Computed values

Pb3Sn3S4Se2 [P3m1]; DFT-LDA; elastic constant C44 54.38 GPa; Poisson's ratio (Hill average) 0.257; longitudinal speed of sound in a polycrystal 3.908 km/s; transverse speed of sound in a polycrystal 2.234 km/s; elastic Debye temperature 254.1 K
TaRh2Al [P4/mmm]; PET-OMAD-S (machine-learned potential); volume 14.3 Å³ per atom
AgAlTe2 [Pmn21]; HSEsol; computed band gap 0.56 eV [experimental value: AgAlTe2 (I-42d): band gap 2.27 eV]
TiMnPt2 [I4/mmm]; SevenNet-l3i5 (machine-learned potential); volume 15.2 Å³ per atom